First-principles data

Crystal & System & Theory & Remark & Result \\
\hline
O atom loss from gaseous CrO$_2$H$_2$ to form Cr(O)H$_2$ & - & PBE0-D3(BJ)//ωB97X-D3(BJ) & not checked against measurements; the double hybrid and the other functionals disagree & bond dissociation energy at 0 K 4.46 eV \\
AlMe2Cl adsorbed on bare β-Mo2N(001) & coverage 0.69 per nm², intact & r2SCAN+rVV10 & the surface is metastable, as it has a lower form & shortest bond from adsorbate Al to surface Mo 2.70 Å; shortest bond from adsorbate C to surface Mo 2.62 Å; shortest bond from adsorbate Cl to surface Mo 2.54 Å; largest change in Al-Cl bond length on adsorption 0.199 Å; largest change in Al-C bond length on adsorption 0.068 Å; largest change in C-H bond length on adsorption 0.021 Å \\